First-principles data

| Compound | Symmetry | Functional | r2SCAN-calculated gap in the absence of spin-orbit effects [eV] |
|---|---|---|---|
| TlKCs2Cl6 | Fm-3m | DFT (r2SCAN) | 2.96 |
| RhInLi2O4 | P2/m | DFT (r2SCAN) | 1.69 |